Simulation summary

| Formula | Space group | Method | Mean distance from Ca to its 2 nearest neighbours [Å] |
|---|---|---|---|
| BaCa₃Co₂Na₂N₂ | Fmmm | r2SCAN meta-GGA | 2.647 |